DFT results

* C₉H₁₂N₂O (P2₁, #4): HSE06 calculated band gap E_g 3.80 eV
* YAg₅ (C2/m, #12): r2SCAN calculated band gap E_g 0.00 eV
* BeH₂Br₂ (C2/c, #15): r2SCAN+rVV10 calculated band gap E_g 4.89 eV
* CoTi2O2(PO4)2 (P21/c): HSE06 calculated band gap E_g 4.03 eV